Computed values

r2SCAN meta-GGA predicts that trigonal Ga₆P₂AsSb₃ [P3m1] (+3.6% [0001] uniaxial strain, lateral dimensions fixed) has a lowest Γ-point phonon frequency excluding acoustic modes (imaginary reported as negative) of 34.99 cm^-1.

r2SCAN+D3(BJ)-ATM predicts that Ba2LaTaO6 [R-3] has a lowest Γ-point phonon frequency excluding acoustic modes (imaginary reported as negative) of 31.73 cm^-1, an average ε_∞ of 4.317, a n_avg (long-wavelength limit, mean over directions) of 2.078 and an optical birefringence (extraordinary minus ordinary) of -0.027.

HSE06 hybrid DFT predicts that rhombohedral AgCuAl₂ [R3m] has a lowest Γ-point phonon frequency excluding acoustic modes (imaginary reported as negative) of 64.97 cm^-1.

DFT (PBEsol) predicts that monoclinic CsAlS₂ [C2/c] (uniaxial [010] strain of +1.6%) has a lowest Γ-point phonon frequency excluding acoustic modes (imaginary reported as negative) of 36.50 cm^-1, an average ε_∞ of 3.595 and a n_avg (long-wavelength limit, mean over directions) of 1.896.

DFT-LDA gives orthorhombic Ga₂Al₃P₄As [Imm2] a lowest Γ-point phonon frequency excluding acoustic modes (imaginary reported as negative) of 74.22 cm^-1.

DFT (PBEsol) gives rhombohedral NbMo₄ [R3̄m] a lowest Γ-point phonon frequency excluding acoustic modes (imaginary reported as negative) of 205.2 cm^-1.

DFT (PBEsol) predicts that orthorhombic BeZnSe₂ [Pna2₁] (3 GPa) has a lowest Γ-point phonon frequency excluding acoustic modes (imaginary reported as negative) of 63.28 cm^-1, an average ε_∞ of 6.709 and a n_avg (long-wavelength limit, mean over directions) of 2.590.

r2SCAN meta-GGA predicts that hexagonal Ca₃BBiO₃ [P6₃/mmc] (in the Ca₃BSbO₃ lattice) has a lowest Γ-point phonon frequency excluding acoustic modes (imaginary reported as negative) of 58.22 cm^-1, an average ε_∞ of 5.379, a n_avg (long-wavelength limit, mean over directions) of 2.319 and an optical birefringence (extraordinary minus ordinary) of -0.141.

MACE-MPA-0 (machine-learned potential) gives cubic ordered Mo₀.₅W₀.₅V₂ [F4̄3m] a lowest Γ-point phonon frequency excluding acoustic modes (imaginary reported as negative) of 121.9 cm^-1.

HSE06 hybrid DFT predicts that Ta₂GaC MAX phase [P6₃/mmc] (+2.4% [11̄00] uniaxial strain, lateral dimensions fixed) has a lowest Γ-point phonon frequency excluding acoustic modes (imaginary reported as negative) of 61.47 cm^-1.

DFT-LDA gives WPt [Pmma] a lowest Γ-point phonon frequency excluding acoustic modes (imaginary reported as negative) of 91.42 cm^-1.

DFT (PBEsol) predicts that orthorhombic AlGa₃AsSb₃ [Pmm2] has a lowest Γ-point phonon frequency excluding acoustic modes (imaginary reported as negative) of 49.90 cm^-1.